First-principles data

formula & symmetry & functional & result \\
\hline
La4In5Ge2 & P2/m & r²SCAN & ωp 2.88 eV; vF,rms 4.12 ×10⁵ m/s; bulk resistivity × electron mean free path 26.5 ×10⁻¹⁶ Ω m²; ωp,min 2.60 eV; Drude plasma energy (maximum over directions) 3.15 eV; resistivity scaling figure of merit ρλ for the best axis 23.0 ×10⁻¹⁶ Ω m² \\
YHfIn6 & P4/mmm & r²SCAN & ωp 5.15 eV; vF,rms 8.47 ×10⁵ m/s; bulk resistivity × electron mean free path 17.3 ×10⁻¹⁶ Ω m²; ωp,min 5.10 eV; Drude plasma energy (maximum over directions) 5.27 eV; resistivity scaling figure of merit ρλ for the best axis 16.9 ×10⁻¹⁶ Ω m² \\
CaV2As2 & I4/mmm & r²SCAN & ωp 3.04 eV; vF,rms 3.44 ×10⁵ m/s; bulk resistivity × electron mean free path 20.7 ×10⁻¹⁶ Ω m²; ωp,min 1.49 eV; Drude plasma energy (maximum over directions) 3.57 eV; resistivity scaling figure of merit ρλ for the best axis 15.6 ×10⁻¹⁶ Ω m² \\
Ta4MoS10 & Cm & r²SCAN+rVV10 & ωp 1.40 eV; vF,rms 2.57 ×10⁵ m/s; bulk resistivity × electron mean free path 70.7 ×10⁻¹⁶ Ω m²; ωp,min 0.26 eV; Drude plasma energy (maximum over directions) 1.71 eV; resistivity scaling figure of merit ρλ for the best axis 46.8 ×10⁻¹⁶ Ω m² \\
Cr6GaAs & R-3 & r²SCAN & ωp 0.79 eV; vF,rms 1.37 ×10⁵ m/s; bulk resistivity × electron mean free path 138 ×10⁻¹⁶ Ω m²; ωp,min 0.70 eV; Drude plasma energy (maximum over directions) 0.94 eV; resistivity scaling figure of merit ρλ for the best axis 91.2 ×10⁻¹⁶ Ω m² \\
SrMgAgAu2 & I-4m2 & r²SCAN & ωp 5.31 eV; vF,rms 8.25 ×10⁵ m/s; bulk resistivity × electron mean free path 15.6 ×10⁻¹⁶ Ω m²; ωp,min 4.99 eV; Drude plasma energy (maximum over directions) 5.89 eV; resistivity scaling figure of merit ρλ for the best axis 13.8 ×10⁻¹⁶ Ω m² \\
NdB6 & Pm-3m & r²SCAN & ωp 5.77 eV; vF,rms 11.1 ×10⁵ m/s; bulk resistivity × electron mean free path 17.1 ×10⁻¹⁶ Ω m² \\
TiNbAu & P2_1/m & r²SCAN & ωp 2.97 eV; vF,rms 2.69 ×10⁵ m/s; bulk resistivity × electron mean free path 17.4 ×10⁻¹⁶ Ω m²; ωp,min 2.27 eV; Drude plasma energy (maximum over directions) 3.75 eV; resistivity scaling figure of merit ρλ for the best axis 12.7 ×10⁻¹⁶ Ω m² \\
Mg4Ni & I4/m & r²SCAN & ωp 5.16 eV; vF,rms 7.61 ×10⁵ m/s; bulk resistivity × electron mean free path 14.8 ×10⁻¹⁶ Ω m²; ωp,min 4.94 eV; Drude plasma energy (maximum over directions) 5.27 eV; resistivity scaling figure of merit ρλ for the best axis 14.6 ×10⁻¹⁶ Ω m² \\
CaIr2Al3 & Cmcm & r²SCAN & ωp 3.63 eV; vF,rms 4.79 ×10⁵ m/s; bulk resistivity × electron mean free path 19.9 ×10⁻¹⁶ Ω m²; ωp,min 3.46 eV; Drude plasma energy (maximum over directions) 3.90 eV; resistivity scaling figure of merit ρλ for the best axis 16.7 ×10⁻¹⁶ Ω m² \\
Ni5Si3 & Cmmm & r²SCAN & ωp 5.30 eV; vF,rms 5.41 ×10⁵ m/s; bulk resistivity × electron mean free path 9.78 ×10⁻¹⁶ Ω m²; ωp,min 4.62 eV; Drude plasma energy (maximum over directions) 6.04 eV; resistivity scaling figure of merit ρλ for the best axis 7.50 ×10⁻¹⁶ Ω m² \\
Pd2Cu3 & P4/mmm & r²SCAN & ωp 5.83 eV; vF,rms 8.05 ×10⁵ m/s; bulk resistivity × electron mean free path 12.2 ×10⁻¹⁶ Ω m²; ωp,min 5.79 eV; Drude plasma energy (maximum over directions) 5.91 eV; resistivity scaling figure of merit ρλ for the best axis 12.0 ×10⁻¹⁶ Ω m² \\
CrSb2Se4 & C2/m & r²SCAN+rVV10 & ωp 1.51 eV; vF,rms 3.43 ×10⁵ m/s; bulk resistivity × electron mean free path 78.5 ×10⁻¹⁶ Ω m²; ωp,min 0.94 eV; Drude plasma energy (maximum over directions) 1.87 eV; resistivity scaling figure of merit ρλ for the best axis 56.1 ×10⁻¹⁶ Ω m² \\
VMoGaC & P63mc & r²SCAN & ωp 3.90 eV; vF,rms 4.23 ×10⁵ m/s; bulk resistivity × electron mean free path 14.3 ×10⁻¹⁶ Ω m²; ωp,min 1.63 eV; Drude plasma energy (maximum over directions) 4.64 eV; resistivity scaling figure of merit ρλ for the best axis 10.3 ×10⁻¹⁶ Ω m² \\
CaMgPt2Si2 & P-3m1 & r²SCAN & ωp 6.00 eV; vF,rms 8.45 ×10⁵ m/s; bulk resistivity × electron mean free path 12.5 ×10⁻¹⁶ Ω m²; ωp,min 2.73 eV; Drude plasma energy (maximum over directions) 7.09 eV; resistivity scaling figure of merit ρλ for the best axis 9.22 ×10⁻¹⁶ Ω m² \\
Ni2Pd4Zn & C2/m & r²SCAN & ωp 4.47 eV; vF,rms 3.57 ×10⁵ m/s; bulk resistivity × electron mean free path 12.0 ×10⁻¹⁶ Ω m²; ωp,min 4.22 eV; Drude plasma energy (maximum over directions) 4.90 eV; resistivity scaling figure of merit ρλ for the best axis 10.7 ×10⁻¹⁶ Ω m² \\
MgPt6Sb & P4/mmm & r²SCAN & ωp 3.22 eV; vF,rms 3.44 ×10⁵ m/s; bulk resistivity × electron mean free path 17.8 ×10⁻¹⁶ Ω m²; ωp,min 3.21 eV; Drude plasma energy (maximum over directions) 3.24 eV; resistivity scaling figure of merit ρλ for the best axis 17.7 ×10⁻¹⁶ Ω m² \\
Cu4Au3Al & P4/mmm & r²SCAN & ωp 6.69 eV; vF,rms 9.36 ×10⁵ m/s; bulk resistivity × electron mean free path 10.7 ×10⁻¹⁶ Ω m²; ωp,min 5.88 eV; Drude plasma energy (maximum over directions) 7.06 eV; resistivity scaling figure of merit ρλ for the best axis 9.71 ×10⁻¹⁶ Ω m² \\
Sr2Cu2Ga3 & C2/m & r²SCAN & ωp 3.89 eV; vF,rms 6.12 ×10⁵ m/s; bulk resistivity × electron mean free path 21.9 ×10⁻¹⁶ Ω m²; ωp,min 1.98 eV; Drude plasma energy (maximum over directions) 4.68 eV; resistivity scaling figure of merit ρλ for the best axis 15.5 ×10⁻¹⁶ Ω m² \\
Na2CdPb & F-43m & r²SCAN & ωp 2.52 eV; vF,rms 7.96 ×10⁵ m/s; bulk resistivity × electron mean free path 64.8 ×10⁻¹⁶ Ω m² \\
YMg3Zn4 & P4/mmm & r²SCAN & ωp 5.64 eV; vF,rms 6.94 ×10⁵ m/s; bulk resistivity × electron mean free path 12.7 ×10⁻¹⁶ Ω m²; ωp,min 4.89 eV; Drude plasma energy (maximum over directions) 5.98 eV; resistivity scaling figure of merit ρλ for the best axis 11.6 ×10⁻¹⁶ Ω m² \\
BaAu3 & Pmmm & r²SCAN & ωp 4.75 eV; vF,rms 9.93 ×10⁵ m/s; bulk resistivity × electron mean free path 22.3 ×10⁻¹⁶ Ω m²; ωp,min 2.95 eV; Drude plasma energy (maximum over directions) 5.48 eV; resistivity scaling figure of merit ρλ for the best axis 16.5 ×10⁻¹⁶ Ω m² \\
Sc3Ru2Ir & P4/mmm & r²SCAN & ωp 6.46 eV; vF,rms 7.05 ×10⁵ m/s; bulk resistivity × electron mean free path 8.88 ×10⁻¹⁶ Ω m²; ωp,min 6.46 eV; Drude plasma energy (maximum over directions) 6.47 eV; resistivity scaling figure of merit ρλ for the best axis 8.67 ×10⁻¹⁶ Ω m² \\
Sr3TiTa2O9 & C2/m & r²SCAN+U & ωp 2.50 eV; vF,rms 4.68 ×10⁵ m/s; bulk resistivity × electron mean free path 38.0 ×10⁻¹⁶ Ω m²; ωp,min 2.05 eV; Drude plasma energy (maximum over directions) 3.22 eV; resistivity scaling figure of merit ρλ for the best axis 23.9 ×10⁻¹⁶ Ω m² \\